Calculated properties

1. CsHSO4 (P21/c), (010) surface, ending in half a plane of O over O: DFT (r2SCAN) surface formation energy 0.18 J/m2
2. intermetallic Ca$_3$Au (Pnma, #62), (100) facet, 2 Ca termination above Au: DFT (r2SCAN) surface formation energy 0.63 J/m2
3. Sr$_5$CaTe$_6$ (strontium calcium telluride) (C2/m, #12), (010) facet, Sr$_2$Te$_2$ termination above SrCaTe$_2$: r2SCAN+rVV10 surface formation energy 0.75 J/m2
4. intermetallic Ca$_6$MgAl (I4/mmm, #139), (103) facet, half a layer of Mg termination above Ca: DFT (r2SCAN) surface formation energy 0.58 J/m2
5. K3Na(SO4)2 (P-3m1), (0001) surface, ending in half a plane of Na over K: DFT (r2SCAN) surface formation energy 0.48 J/m2
6. SrAu2Al2 (P4/nmm), (100) surface, ending in SrAu2Al2 over SrAu2Al2: DFT (r2SCAN) surface formation energy 1.00 J/m2
7. MoAs2 (C2/m), (20-1) surface, ending in As over As and Mo: DFT (r2SCAN) surface formation energy 0.66 J/m2
8. NiMnF6 (R-3), (0001) surface, ending in half a plane of Ni over 3 F: r2SCAN+U surface formation energy 0.61 J/m2
9. intermetallic Y$_3$ScAl$_4$ (P4/mmm, #123), (101) facet, half a layer of Sc termination above Al: DFT (r2SCAN) surface formation energy 1.45 J/m2
10. C38-type AlMnGe, (100) facet, AlMnGe termination above AlMnGe: DFT (r2SCAN) surface formation energy 1.30 J/m2
11. InGaN2 (I-42d), (001) surface, ending in half a plane of N over InGa: DFT (r2SCAN) surface formation energy 2.67 J/m2
12. Zr4Co2In5 (P2/m), (100) surface, ending in half a plane of In over In and Zr: DFT (r2SCAN) surface formation energy 1.18 J/m2